According to revTPSS, PdPtSn2 (Pmn21) (remark: doubtful: it includes the strain energy of another functional's geometry) has an energy of mixing from PdSn and PtSn in the Pnma structure of -10.51 meV/atom.